Calculated properties

r²SCAN gives Dy11Mn12C18 [I-43m] a rigidity modulus of 99 GPa and a tensile modulus of 244 GPa.
r²SCAN+rVV10 predicts that orthorhombic Ba2CdSe3 [Pnma, orthorhombic] has a mass density of 5.56 g cm⁻³, an energy relative to the most stable decomposition products of -30 meV per atom and a cohesive energy (E_coh) of 4.18 eV per atom.
r²SCAN predicts that monoclinic Cs2RbCuSiTe4 [Cm, monoclinic] has a formation enthalpy of -0.79 eV per atom.
r²SCAN predicts that Mg4Ti5N9 [C2/m] has a rigidity modulus of 179 GPa and a tensile modulus of 425 GPa.
r²SCAN+rVV10 predicts that trigonal Sr2BiCoTi2O9 [P3c1, trigonal] has a theoretical VBM–CBM gap of 1.95 eV.
r²SCAN+rVV10 predicts that monoclinic Sr3LaBi3 [C2, monoclinic] has a volume of 36.2 Å3/atom.
r²SCAN+U predicts that orthorhombic MoPO4 [Cmcm, orthorhombic] has a rigidity modulus of 59 GPa and a tensile modulus of 151 GPa.
Boltzmann equation in r²SCAN+rVV10 gives orthorhombic Cs2CdGeSe4 [Pca2_1, orthorhombic] (temperature: 300) a mean relative phonon linewidth at 300 K (dispersion-corrected r2SCAN) of 5.3 % and a proportion of κ_lat due to interband phonon tunnelling at 300 K (r2SCAN with vdW interactions) of 58 %.
HSE predicts that tetragonal MgHgSi2As4 [I-4, tetragonal] has a theoretical minimum direct energy gap of 1.49 eV.
r²SCAN+rVV10 predicts that trigonal Mg3Te2Br2 [P-3m1, trigonal] has a magnetization M of 0.00 μ_B/atom.
r²SCAN gives trigonal FeCo2Si6 [P-3m1, trigonal] a formation enthalpy of -0.29 eV per atom.
HSE gives orthorhombic Cs5GeAs3 [Pnma, orthorhombic] a magnetization M of 0.00 μ_B/atom.
r²SCAN's bands fitted to HSE06's (with spin-orbit coupling) predicts that pyrite-type MgTe2 [Pa-3] (temperature: 600, bands: hse06, carriers: electrons, doping: 19) has a bandgap of the input band structure (HSE06 with SOC) of 1.73 eV.
r²SCAN predicts that cubic YHf3C4 [Pm-3m, cubic] has a formation enthalpy of -0.78 eV per atom.
r²SCANh predicts that orthorhombic PtGeP2 [Pbcn, orthorhombic] has a volume of 16.9 Å3/atom.
Boltzmann equation in r²SCAN+U predicts that monoclinic Cu2Ta4O11 [P2_1/c, monoclinic] has a wave-like tunneling fraction of the lattice thermal conductivity at 300 K from the Boltzmann transport equation with r2SCAN+U of 45.59 %, a r2SCAN+U average phonon linewidth-to-frequency ratio at 300 K of 4.2 % and an average lattice thermal conductivity at 300 K (r2SCAN+U) of 1.64 W/(m K).